Computed values

Task: estimate the LDA on r2SCAN+rVV10 geometries result for an isolated slab with 6 metal-atom layers built from bulk ferroelectric Pca21 Hf₀.₅Zr₀.₅O₂ in the (001) orientation (polar c axis, alternate Hf and Zr layers, 1 × 2 in-plane cell, OH⁻/H⁺ passivation (2 of each, OH⁻ on the positive face, H⁺ on the negative face), 1 Zn-for-Hf substitution and 1 O vacancy per 53 Å² cell, dopants in the outermost cation plane at the negative face) (remark: the same calculation in r2SCAN+rVV10 missed its lab check; includes a lasting rearrangement of the host; the doped film is only metastable with the dopants in the middle; includes a rearrangement of a face with the dopants in the middle).
Answer: segregation energy from the film center, negative if favorable -1.607 eV per Zn